{"compound": "amorphous SiO2 with 4.1 OH/nm²", "system": "reaction O-H* + WF6 → O-WF5* + HF at a full inhibitor layer of bis(dimethylamino)dimethylsilane (bound by SiMe2(NMe2)2 + H* → SiC4H12N* + C2H7N; 2.1 per nm²), 1.45 nm² cell, gas at 10 Pa", "method": "transition-state theory on rev-vdW-DF2//r²SCAN+rVV10", "remark": "not checked against measurements; one patch of a glass that a learned potential made; the slab has a lower form; with estimated vibrations", "log10 of the net rate per site in s⁻¹, ignoring competing reactions (250 °C)": -11.3, "log10 of the net rate per site in s⁻¹, ignoring competing reactions (400 °C)": -9.1, "log10 of the net rate per site in s⁻¹, ignoring competing reactions (550 °C)": -7.6}
{"compound": "amorphous Al2O3 with 7.2 OH per nm²", "system": "reaction O-H* + MoCl5 → O-MoCl4* + HCl at a full inhibitor layer of benzenethiol (bound by PhSH + OH* → C6H5S* + H2O; 2.7 per nm²), 1.11 nm² cell, gas at 10 Pa", "method": "transition-state theory on rev-vdW-DF2//r²SCAN+rVV10", "remark": "not checked against measurements; from a constrained structure, not a true saddle; one patch of a glass that a learned potential made; the separated products may be too high; the slab has a lower form; with estimated vibrations", "log10 of the net rate per site in s⁻¹, ignoring competing reactions (250 °C)": -5.3, "log10 of the net rate per site in s⁻¹, ignoring competing reactions (400 °C)": -4.7, "log10 of the net rate per site in s⁻¹, ignoring competing reactions (550 °C)": -4.2}
{"compound": "bare W(110)", "system": "reaction Hf(NO3)4 → HfN4O12* (with its ring open) at a full inhibitor layer of aniline (bound by aniline → C6H6N* + ½ H2; 2.0 per nm²), 1.48 nm² cell, gas at 10 Pa", "method": "transition-state theory on rev-vdW-DF2//r²SCAN+rVV10", "remark": "not checked against measurements; from a constrained structure, not a true saddle; other bonds change too; with estimated vibrations", "log10 of the net rate per site in s⁻¹, ignoring competing reactions (150 °C)": 4.1, "log10 of the net rate per site in s⁻¹, ignoring competing reactions (250 °C)": 4.0, "log10 of the net rate per site in s⁻¹, ignoring competing reactions (350 °C)": 4.0}
{"compound": "amorphous HfO2 with 6.7 OH/nm²", "system": "reaction O-H* + HfCp2Cl2 → O-Hf(C5H5)Cl2* + CpH (HfCp2Cl2 = dichlorobis(cyclopentadienyl)hafnium) at a full inhibitor layer of acetylacetone (enol) (bound by Hacac + OH* → C5H7O2* + H2O; 3.3 per nm²), 1.19 nm² cell, gas at 10 Pa", "method": "transition-state theory on r²SCAN+rVV10", "remark": "not checked against measurements; from a constrained structure, not a true saddle; one patch of a glass that a learned potential made; the final products' energy is unknown; with estimated vibrations", "log10 of the net rate per site in s⁻¹, ignoring competing reactions (150 °C)": -41.9, "log10 of the net rate per site in s⁻¹, ignoring competing reactions (250 °C)": -34.4, "log10 of the net rate per site in s⁻¹, ignoring competing reactions (350 °C)": -29.2}
{"compound": "NH2/NH-terminated amorphous Si3N4 (4.3 NH2/nm², 4.3 NH/nm²)", "system": "reaction N-H* + MoO2Cl2 → N-MoO2Cl* + HCl at a full inhibitor layer of 1,2-ethanedithiol (bound by ethanedithiol + NH2* → C2H5S2* + NH3; 3.4 per nm²), less one molecule per cell,, 1.16 nm² cell, gas at 10 Pa", "method": "transition-state theory on r²SCAN+rVV10", "remark": "not checked against measurements; an unconfirmed saddle; its edge-sharing tetrahedra may be unusually reactive; one patch of a glass that a learned potential made; the reference layer relaxed to a lower form; the slab has a lower form; with estimated vibrations", "log10 of the net rate per site in s⁻¹, ignoring competing reactions (250 °C)": -3.0, "log10 of the net rate per site in s⁻¹, ignoring competing reactions (400 °C)": -2.7, "log10 of the net rate per site in s⁻¹, ignoring competing reactions (550 °C)": -2.5}
{"compound": "clean TiN(100)", "system": "reaction [C4H9S]* + MoCl5 → Cl* + [C4H9S]MoCl4 at a full inhibitor layer of butanethiol (bound by BuSH → C4H9S* + ½ H2; 5.6 per nm²), less one molecule per cell,, 1.78 nm² cell, gas at 10 Pa", "method": "transition-state theory on optB88-vdW//r²SCAN+rVV10", "remark": "not checked against measurements; from a constrained structure, not a true saddle; other bonds change too; the adsorbed precursor is ionized, so this holds only at about one per cell; the reference layer relaxed to a lower form; the top may be a constrained point on the way into the layer; with estimated vibrations", "log10 of the net rate per site in s⁻¹, ignoring competing reactions (250 °C)": 1.3, "log10 of the net rate per site in s⁻¹, ignoring competing reactions (400 °C)": 0.8, "log10 of the net rate per site in s⁻¹, ignoring competing reactions (550 °C)": 0.5}
{"compound": "bare Ru(0001)", "system": "reaction FC6H4NH2 → C6H5FN* + H* (by C-H scission), 1.01 nm² cell, gas at 10 Pa", "method": "transition-state theory on rev-vdW-DF2//r²SCAN+rVV10", "remark": "this method missed its lab check on sticking probabilities; assumes that the H is carried off", "log10 of the net rate per site in s⁻¹, ignoring competing reactions (150 °C)": 4.0, "log10 of the net rate per site in s⁻¹, ignoring competing reactions (250 °C)": 4.3, "log10 of the net rate per site in s⁻¹, ignoring competing reactions (350 °C)": 4.3, "log10 of the net rate per site in s⁻¹, ignoring competing reactions (450 °C)": 4.3}
{"compound": "amorphous WO3 with 4.1 OH per nm² (a model of tungsten's native oxide)", "system": "reaction O-H* + MoO2Cl2 → O-MoO2Cl* + HCl at a full inhibitor layer of butanethiol (bound by BuSH + OH* → C4H9S* + H2O; 4.1 per nm²), less one molecule per cell,, 1.46 nm² cell, gas at 10 Pa", "method": "transition-state theory on optB88-vdW//r²SCAN+rVV10", "remark": "not checked against measurements; one patch of a glass that a learned potential made; with estimated vibrations", "log10 of the net rate per site in s⁻¹, ignoring competing reactions (250 °C)": -2.3, "log10 of the net rate per site in s⁻¹, ignoring competing reactions (400 °C)": -2.0, "log10 of the net rate per site in s⁻¹, ignoring competing reactions (550 °C)": -1.8}